Computed values

the study of adsorption in HSE06 (starting from r2SCAN+rVV10's structures) run on Sb2Se2S (Pnma), (100) surface, slab: large finished: HSE06 adsorption energy of CO = -0.01 eV
the study of adsorption in HSE06 (starting from r2SCAN+rVV10's structures) run on MgTe (F-43m), (110) surface, slab: large finished: HSE06 adsorption energy of CO = -0.37 eV
the study of adsorption in HSE06 (starting from r2SCAN's structures) run on InAlP2 (#115), (112) facet finished: HSE06 adsorption energy of CO = -0.50 eV
the study of adsorption in HSE06 (starting from r2SCAN+rVV10's structures) run on Ba6Mn5O16 (#64), (010) facet finished: HSE06 adsorption energy of CO = -0.20 eV
the study of adsorption in HSE06 (starting from r2SCAN+rVV10's structures) run on Ga4GeSb2Se (#82), (110) facet, slab: large finished: HSE06 adsorption energy of CO = -0.23 eV
the study of adsorption in HSE06 (starting from r2SCAN's structures) run on NaGaTe2 (#140), (110) facet finished: HSE06 adsorption energy of CO = -0.16 eV
the study of adsorption in HSE06 (starting from r2SCAN's structures) run on K3Mo2Cl9 (#176), (10-10) facet finished: HSE06 adsorption energy of CO = -0.12 eV
the study of adsorption in HSE06 (starting from r2SCAN+rVV10's structures) run on KMgP (P4/nmm), (001) surface finished: HSE06 adsorption energy of CO = -0.12 eV